First-principles data

Task: estimate the r²SCAN with HSE06's shift result for amorphous 68ZrO2–17HfO2–15SiO2 (mol%) (remark: a learned potential made the glass).
Answer: theoretical Tauc optical gap 5.22 eV and real part of the refractive index at 633 nm 2.058

Task: estimate the r2SCAN result for a-Si58H42 (1.881 g/cm3) (remark: a learned potential made the glass).
Answer: static k value 9.69

Q: What does r²SCAN+rVV10 give for amorphous 40SnO2–39ZnO–21SiO2 (mol%) (remark: a learned potential made the glass)?
A: The density is 5.339 g/cm3, the Young's modulus is 105 GPa, the mean cation coordination number is 4.86, the average bond length is 1.964 Å and the formation energy relative to the pure elements is -1.97 eV atom⁻¹.

Q: What does a learned potential give for amorphous 72.6SiO2–18.5Sc2O3–8.9Al2O3 (mol%)?
A: The density is 2.649 g/cm3, the atom density is 72.37 atoms/nm³ and the mean cation coordination number is 4.482.

Task: estimate the r²SCAN with HSE06's shift result for a-Si0.68Al0.26Ca0.06O0.813N0.665 (remark: a learned potential made the glass).
Answer: theoretical Tauc optical gap 5.24 eV and real part of the refractive index at 633 nm 1.790

Task: estimate the r²SCAN with HSE06's shift result for amorphous Si80P14Al6 oxide (remark: a learned potential made the glass).
Answer: theoretical Tauc optical gap 7.51 eV and real part of the refractive index at 633 nm 1.476

Q: What does r²SCAN+rVV10 give for amorphous 72Nb2O5–28Ta2O5 (mol%) (remark: a learned potential made the glass)?
A: The mean cation coordination number is 5.54, the average bond length is 1.950 Å and the formation energy relative to the pure elements is -2.88 eV atom⁻¹.

Task: estimate the r²SCAN+rVV10 result for amorphous 35Ta2O5–57.1TiO2–7.9Ga2O3 (mol%) (remark: a learned potential made the glass).
Answer: density 6.188 g/cm3, Young's modulus 102 GPa, mean cation coordination number 5.46, average bond length 1.939 Å and formation energy relative to the pure elements -3.03 eV atom⁻¹